Calculated properties

| Compound | Space group | Functional | Remark | E$_{mix}$ (ref. CsTlHgS$_2$ and RbTlHgS$_2$, both P2/c) [meV atom⁻¹] |
|---|---|---|---|---|
| CsRbTl2Hg2S4 | P2 | HSE06 hybrid DFT | doubtful: the cell and its end members may not have kept one structure | 1.684 |